Computed values

Task: estimate the DFT-HSE06 result for Be on Ga's site next to a vacancy of As in zinc-blende GaAs (space group F-43m) (charge -1, spin 1/2, about Cs symmetry, nucleus: As with 4 Ga at 2.44 to 2.52 Å, 5.95 Å from the atom with the most spin, mean of 2 alike) (remark: this charge is never the stable one).
Answer: arsenic-75 quadrupolar coupling constant CQ 24.8 MHz, η 0.69, Voronoi spin population of the atom 0.026 electrons, atomic s spin population ρs (PAW sphere) 0.005 electrons and local p-channel spin population (PAW-sphere projection) 0.011 electrons